DFT results

LiGdAg7Hg16Ga7S32 (P-42m) by DFT-r2SCAN (remark: the magnetic order is undecided) → maximum local magnetic moment 6.97 Bohr magnetons, magnetization 0.05 T, energy of the lowest non-ferromagnetic order relative to the ferromagnetic state 0.0 meV per magnetic atom
Sc2CrO6 (I-42m) by DFT-HSE06 → calculated bandgap 3.34 eV
(10-1)-oriented K2HfTe3 surface (C2/m) by r2SCAN+rVV10 → surface energy 0.28 J m⁻²
Cu6PtO8 (C2/m) by DFT-r2SCAN → B0 63 GPa
(01-12)-oriented Na3LaAs2 surface (P-3m1) by DFT-r2SCAN → surface energy 0.50 J m⁻²
(011)-oriented Ba2MnO3 surface (Pnma) by RPBE → ΔE_H2O* (RPBE) -0.61 eV
Zr5Ge3O16 (P-4) by DFT-PBEsol → calculated direct band gap 3.96 eV
Li3LaAs2 (P-3m1) by DFT-r2SCAN → calculated bandgap 0.81 eV
LiSr2AsSe (P63/mmc) by DFT-HSE06 → calculated bandgap 2.03 eV
Mg2ZnO3 (I4/mmm), H_{i} by r2SCAN, against HSE06's band edges → donor ionization energy ΔED from the conduction band edge 0.57 eV, acceptor transition level relative to the valence band maximum 3.79 eV, depth of the defect's deepest level from the nearer band edge 0.57 eV, defect formation energy of the +1 hydrogen interstitial at the valence band edge with respect to gaseous H2 -0.23 eV
PtInTe (R-3m) by r2SCAN+rVV10 → G-modulus 9 GPa, tensile modulus 26 GPa
Dy3CdO2(BH4)2Br4F (P3) by r2SCAN+rVV10 (remark: or more) → maximum directional electron effective mass 50 m0, hole effective mass in the heaviest direction 50 m0
zinc titanium nitride (ZnTiN2) (P21) by an optimally tuned hybrid with spin-orbit coupling → calculated bandgap 2.61 eV
CsHf12N15 (P-62m) by DFT-r2SCAN → total magnetic moment per atom 0.00 μB per atom
YSn2O3Cl (P4/nmm) by DFT-r2SCAN → B0 44 GPa
K2Cr2AsS3 (R-3m) by DFT-r2SCAN → G-modulus 31 GPa, tensile modulus 78 GPa
cobalt monophosphide (CoP) (P21/c) by DFT-r2SCAN (remark: the magnetic order is undecided) → total magnetic moment per atom 0.01 μB per atom
MAB phase manganese aluminium boride, v_{Al}^× by DFT-r2SCAN → change in total supercell magnetisation on introducing a vacancy 0.00 Bohr magnetons
Sc5ZrN4 (C2/m) by DFT-r2SCAN → mean atomic volume 14.1 Å³ per atom
calcium metatantalate (CaTa2O6) (Pnma), (201) surface plane by DFT-r2SCAN → VBM depth below vacuum 6.25 eV
Ti2Pt3AuAl14 (I4/mmm) by DFT-r2SCAN → E_f -0.68 eV/atom
ScAl2Se4 (R-3m) by vdW-DF-cx → mass density 4.14 g cm⁻³, energy relative to competing phases 92 meV/atom, density of states at the Fermi level 0.39 per eV per atom
(001)-oriented Ta3NbHg surface (P4/nmm) by DFT-r2SCAN → work function 4.42 eV
Y17Zr2N21 (C2/m) by DFT-r2SCAN → B0 172 GPa
SnMoO4 (Pnma) by DFT-r2SCAN → mass density 4.36 g cm⁻³, energy relative to competing phases 107 meV/atom, E_coh 5.26 eV/atom
(103)-oriented Zn2GaPN4 surface (I-4) by DFT-r2SCAN (remark: may be polar) → surface energy 2.41 J m⁻²
GaAl3Sb4 (Pmn21) by evGW0 → calculated bandgap 1.57 eV
BiVS3 (Pnma) by r2SCAN+rVV10 → total magnetic moment per atom 0.40 μB per atom
KZr2OTe2 (P4/mmm) by r2SCAN+rVV10 → E_surf for the lowest-energy termination of the most easily formed face 0.31 J m⁻², work function of the most stable termination of the lowest-energy surface 1.50 eV
LiGaSi2N4 (I-4), B_{Si} by derived from HSE06, and from the study of a defect (r2SCAN, against HSE06's band edges, with one trapped carrier's self-interaction removed) → distance from the dopant's acceptor transition level to the nearer of the VBM and CBM 1.70 eV
orthorhombic Fe2W3O12 by r2SCAN+U → E_f -2.01 eV/atom
TlAgCd2S4 (P2221) by r2SCAN+rVV10 → B0 60 GPa